Computed values

## hydroxylated (-111) surface of monoclinic HfO2 (2.3 terminal OH/nm², 2.3 bridging OH/nm², 2.3 H2O/nm²), surface Hf atom (bonded to 7 O, and to F of the adsorbate; 2.4 Å below the adsorbate-free surface's top heavy atom) beside intact adsorbed MoF6, adsorbed at an areal density of 0.76/nm²
r²SCAN ΔSCF on r²SCAN+rVV10 geometries results
remark: its lab check passed, but had no case like this; its calibration, in a metal, may not carry over; a bond of the surface opens; less sure for a transition metal in a compound
BE(Hf 4f7/2) relative to E_vac of the surface prior to adsorption (single-line experimental calibration): 21.37 eV